Computed values

When V5MoNi2 in P-4m2 is calculated with PET-OMat-S (machine-learned potential), the Voigt–Reuss–Hill shear modulus is 92.57 GPa, the E_VRH is 240.0 GPa, the max. Γ phonon freq. (computed cell) is 348.4 1/cm, the formation energy referenced to the Pm-3n phases of V3Ni and Mo3Ni is -10.01 meV atom⁻¹, the Poisson's ratio (Voigt–Reuss–Hill average) is 0.296 and the vL (polycrystal) is 6.540 km/s. When InGa5N5As in P3m1 is calculated with PBEsol, the Voigt–Reuss–Hill shear modulus is 62.09 GPa, the E_VRH is 162.0 GPa, the elastic modulus C11 is 228.7 GPa, the elastic modulus C12 is 90.47 GPa, the elastic modulus C13 is 82.68 GPa and the elastic modulus C33 is 277.6 GPa. We ran PET-MAD-S 1.6 (machine-learned potential) on ordered Ba0.5Ca0.5F2 in Cmcm and found that its Voigt–Reuss–Hill shear modulus is 21.25 GPa, its E_VRH is 55.29 GPa, its Poisson's ratio (Voigt–Reuss–Hill average) is 0.301, its vL (polycrystal) is 4.451 km/s, its isotropic aggregate VS is 2.374 km/s and its Debye temperature derived from elastic moduli is 298.0 K. We ran PET-OMat-S (machine-learned potential) on Ru2NiGa in P4/mmm and found that its Voigt–Reuss–Hill shear modulus is 94.51 GPa, its E_VRH is 248.4 GPa, its elastic modulus C11 is 397.9 GPa, its elastic modulus C12 is 88.29 GPa, its elastic modulus C13 is 190.7 GPa and its elastic modulus C33 is 272.3 GPa.